Computed values

| Formula | Case | Theory | Remark | Enthalpy at 298 K relative to the separated reactants [kJ/mol] |
|---|---|---|---|---|
| the product complex of the gas-phase ligand exchange ZrF4 + SiH2Cl2 → ZrClF3 + SiH2ClF | singlet | r²SCAN-D4//ωB97X-D3(BJ) | not checked against measurements | -55.1 |
| product complex of the gas-phase ligand exchange CuCl + Al(N(CH3)2)3 → Cu(N(CH3)2) + Al(N(CH3)2)2Cl | singlet state | PW6B95-D3(BJ)//ωB97X-D3(BJ) | not checked against measurements | -183.4 |